{"compound": "bare NiSi(010), in the setting Pnma, whose b is the shortest axis", "system": "surface Si atom (bonded to 4 Ni, and to C and Co of the adsorbate; 0.2 Å above the adsorbate-free surface's top heavy atom) beside intact adsorbed CoCp(CO)2, coverage 0.89 per nm²", "method": "r2SCAN+rVV10", "remark": "the thin slab distorts; the surface is metastable, as it has a lower form; partly dissociated, with a bond stretched by over 18%", "shortest bond length Si-Ni [Å]": 2.28, "longest bond length Si-Ni [Å]": 2.42, "bond length Si-C (to the adsorbate) [Å]": 2.22, "bond length Si-Co (to the adsorbate) [Å]": 2.24}